Formula & Symmetry & Theory & Maximum on-site magnetic moment [Bohr magnetons] & Magnetisation μ_0M [T] & Modulus of the electron spin polarization P(E_F) [%] & Energy advantage of parallel spin alignment over the best alternative arrangement [meV per magnetic atom] \\
\hline
W2Co5Ni & Amm2 & DFT-r2SCAN & 1.22 & 0.00 & 0.00 & -41.2 \\